Computed values

## cubic Hf6CoPt (Pm-3)
MACE-MPA-0 (machine-learned potential) results
excess enthalpy over a mechanical mixture of Pm-3n Hf3Pt and Pm-3n Hf3Co: -10.30 meV/atom